{"compound": "NH2/m-HfO2(-111), hydroxylated (terminal OH: 2.3 nm⁻², bridging OH: 2.3 nm⁻², H2O: 2.3 nm⁻²)", "system": "non-dissociative adsorption, θ = 0.76 nm⁻²", "method": "ωB97M-V//r2SCAN+rVV10", "remark": "not checked against measurements", "adsorption energy (negative if bound) [eV]": -0.93}
{"compound": "amorphous InGaZnO4 (cooled at 270 K/ps)", "system": "defect-free", "method": "HSE06 on r2SCAN geometries", "remark": "such values missed their lab check, which had only other elements; a learned potential made the glass", "mean absolute ¹¹⁵In quadrupolar coupling constant C_Q averaged over 8 quenched samples [MHz]": 223, "mean absolute ¹¹⁵In quadrupolar coupling constant C_Q (minimum of 8 quenched samples) [MHz]": 208, "site-averaged absolute QCC (C_Q) of In-115, maximum among 8 quenched structures [MHz]": 239, "scatter (1σ) of the mean size of the quadrupole coupling C_Q of ¹¹⁵In (over 8 quenched samples) [MHz]": 12}